formula, case, theory, remark, result
"amorphous WO3 surface bearing 4.1 OH groups per square nanometer, a model of the native oxide on W metal", "HfCl4 adsorbed on a full inhibitor layer of acetic acid (bound by AcOH + OH* → C2H3O2* + H2O; 3.4 per nm²), less one molecule per cell,, surface cell area 1.46 nm²", r2SCAN+rVV10, a structure isn't fully relaxed; one patch of a glass that a learned potential made, minimum Hf(molecule)–O(inhibitor) distance 2.27 Å; precursor Hf height relative to the top of the undisturbed layer (highest heavy atom) 0.5 Å; sum of the Bader net atomic charges over the adsorbed molecule -0.06 e
clean (111) surface of copper, "tetrakis(ethylmethylamido)hafnium adsorbed on a full inhibitor layer of acetylacetone (enol) (bound by Hacac → C5H7O2* + ½ H2; 2.7 per nm²), surface cell area 1.48 nm²", r2SCAN+rVV10, "the inhibitors move aside, over an unknown barrier", minimum Hf(molecule)–O(inhibitor) distance 2.27 Å; precursor Hf height relative to the top of the undisturbed layer (highest heavy atom) 1.8 Å; sum of the Bader net atomic charges over the adsorbed molecule 0.00 e
clean (111) surface of platinum, "tetrakis(dimethylamido)hafnium adsorbed on a full inhibitor layer of ethanol (bound by EtOH → C2H5O* + ½ H2; 4.2 per nm²), surface cell area 1.67 nm²", r2SCAN+rVV10, the reference layer relaxed to a lower form, minimum Hf(molecule)–O(inhibitor) distance 2.43 Å; precursor Hf height relative to the top of the undisturbed layer (highest heavy atom) 1.9 Å; sum of the Bader net atomic charges over the adsorbed molecule 0.56 e
OH-terminated amorphous HfO2 (6.7 OH nm⁻²), "tetrakis(tert-butoxo)hafnium adsorbed on a full inhibitor layer of acetic acid (bound by AcOH + OH* → C2H3O2* + H2O; 6.7 per nm²), surface cell area 1.19 nm²", r2SCAN+rVV10, crowded by its periodic images; one patch of a glass that a learned potential made, minimum Hf(molecule)–O(inhibitor) distance 2.36 Å; precursor Hf height relative to the top of the undisturbed layer (highest heavy atom) 1.8 Å; sum of the Bader net atomic charges over the adsorbed molecule -0.01 e
bare W(110), "HfCl4 adsorbed on a full inhibitor layer of HCOOH (bound by HCOOH → CHO2* + ½ H2; 7.4 per nm²), 1.48 nm² cell", r2SCAN+rVV10, -, minimum Hf(molecule)–O(inhibitor) distance 2.13 Å; precursor Hf height relative to the top of the undisturbed layer (highest heavy atom) 2.1 Å; sum of the Bader net atomic charges over the adsorbed molecule -0.11 e
a-Si3N4 surface bearing 4.3 NH2 groups and 4.3 NH groups per nm², "HfCl4 adsorbed on a full inhibitor layer of acetylacetone (enol) (bound by Hacac + NH2* → C5H7O2* + NH3; 3.4 per nm²), surface cell area 1.16 nm²", r2SCAN+rVV10, one patch of a glass that a learned potential made; the slab has a lower form, minimum Hf(molecule)–O(inhibitor) distance 2.10 Å; precursor Hf height relative to the top of the undisturbed layer (highest heavy atom) 1.9 Å; sum of the Bader net atomic charges over the adsorbed molecule -0.10 e
clean (0001) surface of ruthenium, "HfCl4 adsorbed on a full inhibitor layer of ethanol (bound by EtOH → C2H5O* + ½ H2; 5.7 per nm²), less one molecule per cell,, surface cell area 1.57 nm²", r2SCAN+rVV10, "the inhibitors move aside, over an unknown barrier", minimum Hf(molecule)–O(inhibitor) distance 2.07 Å; closest approach of the molecule's Hf to any surface Ru atom 2.60 Å; precursor Hf height relative to the top of the undisturbed layer (highest heavy atom) -1.6 Å; sum of the Bader net atomic charges over the adsorbed molecule -0.12 e